| formula | functional | remark | calculated band gap excluding tail states [eV] |
|---|---|---|---|
| amorphous Sb23As19Se34.2Te23.8 | HSE06 hybrid DFT | a learned potential made the glass | 1.60 |